Simulation summary

Within DFT (r2SCAN), Sc5CuIn4 (P4/mmm) is found to have a scandium 3d density of states at the Fermi energy per eV per scandium atom of 0.88, a copper 3d density of states at the Fermi energy per eV per copper atom of 0.12, an indium 5s density of states at the Fermi energy per eV per indium atom of 0.023 and an indium 5p density of states at the Fermi energy per eV per indium atom of 0.19.
Within r2SCAN+U, Ba₂CeYO₅ (Cmc2₁, #36) is found to have a calculated smallest valence-to-conduction band separation at the same k-point of 0.90 eV.
Mn₂As (Pnma, #62) was studied in DFT (r2SCAN), where its heat of formation equals -0.3 eV atom⁻¹.
Within r2SCAN+rVV10 shifted to the HSE06 gap, GaH4Br (P1) is found to have a principal refractive index at 589 nm (axis inclined 12° to c) of 1.79, a real part of the refractive index at 589 nm with the electric field 28° off the a axis of 2.04 and a 589 nm refractive index along an indicatrix axis inclined at 24° to b of 2.08.